Simulation summary

Compound	Symmetry	System	Method	Remark	Electron band mass [m_0]
monoclinic ordered Sc₂Te₀.₅Se₂.₅	No. 5	uniaxial strain ε = +1.2% along [100]	DFT (PBEsol)	doubtful	1.18
orthorhombic CsGaTe₂	No. 40	-	hybrid DFT (HSE06)	-	0.73